| crystal | system | functional | remark | result |
|---|---|---|---|---|
| Si3Ge:C (P-4m2, [C] = 2.5×10²⁰ cm⁻³, 2.08% of Ge sites) | ordered alloy, periodic array of neutral dopants, at the undoped r2SCAN lattice, no spin-orbit coupling | LAK on r²SCAN geometries | not checked against measurements | energy of the conduction valley at 0.33 of the way from Γ to Z relative to the band edge (undoped host) 0.156 eV; change on doping in the energy of the conduction valley at 0.33 of the way from Γ to Z relative to the band edge -0.016 eV |
| Si3Ge (P-4m2) with In on 12.5% of the Ge sites (1.5×10²¹ cm⁻³) | ordered alloy, periodic array of neutral dopants, at the undoped r2SCAN lattice, no spin-orbit coupling | LAK on r²SCAN geometries | not checked against measurements | energy of the conduction valley at 0.33 of the way from Γ to Z relative to the band edge (undoped host) 0.156 eV; change on doping in the energy of the conduction valley at 0.33 of the way from Γ to Z relative to the band edge -0.013 eV |
| Si3Ge (P-4m2) with B on 1.56% of the Ge sites (1.9×10²⁰ cm⁻³) | ordered alloy, periodic array of neutral dopants, at the undoped r2SCAN lattice, no spin-orbit coupling | r2SCAN | not checked against measurements | energy of the conduction valley at 0.33 of the way from Γ to Z relative to the band edge (undoped host) 0.189 eV; change on doping in the energy of the conduction valley at 0.33 of the way from Γ to Z relative to the band edge -0.006 eV |
| 1.5×10²¹ cm⁻³ As-doped Si3Ge (P-4m2 host, Ge-site dopant fraction 12.5%) | ordered alloy, periodic array of neutral dopants, at the undoped r2SCAN lattice, no spin-orbit coupling | LAK on r²SCAN geometries | not checked against measurements | energy of the conduction valley at 0.33 of the way from Γ to Z relative to the band edge (undoped host) 0.156 eV; change on doping in the energy of the conduction valley at 0.33 of the way from Γ to Z relative to the band edge 0.100 eV |
| Si3Ge:B (P-4m2, [B] = 3.8×10²⁰ cm⁻³, 3.12% of Ge sites) | ordered alloy, periodic array of neutral dopants, at the undoped r2SCAN lattice, no spin-orbit coupling | LAK on r²SCAN geometries | not checked against measurements | energy of the conduction valley at 0.33 of the way from Γ to Z relative to the band edge (undoped host) 0.156 eV; change on doping in the energy of the conduction valley at 0.33 of the way from Γ to Z relative to the band edge -0.009 eV |
| Si3Ge (P-4m2) with N on 2.08% of the Si sites (7.5×10²⁰ cm⁻³) | ordered alloy, periodic array of neutral dopants, site beside 4 Si, at the undoped r2SCAN lattice, site symmetry m, no spin-orbit coupling | HSE06 on r²SCAN geometries | not checked against measurements | energy of the conduction valley at 0.33 of the way from Γ to Z relative to the band edge (undoped host) 0.179 eV |
| 1.5×10²¹ cm⁻³ C-doped Si3Ge (P-4m2 host, Ge-site dopant fraction 12.5%) | ordered alloy, periodic array of neutral dopants, at the undoped r2SCAN lattice, no spin-orbit coupling | HSE06 on r²SCAN geometries | not checked against measurements | energy of the conduction valley at 0.33 of the way from Γ to Z relative to the band edge (undoped host) 0.180 eV; change on doping in the energy of the conduction valley at 0.33 of the way from Γ to Z relative to the band edge -0.006 eV |
| Si3Ge:C (P-4m2, [C] = 7.5×10²⁰ cm⁻³, 6.25% of Ge sites) | ordered alloy, periodic array of neutral dopants, at the undoped r2SCAN lattice, no spin-orbit coupling | r2SCAN | not checked against measurements | energy of the conduction valley at 0.33 of the way from Γ to Z relative to the band edge (undoped host) 0.189 eV; change on doping in the energy of the conduction valley at 0.33 of the way from Γ to Z relative to the band edge -0.034 eV |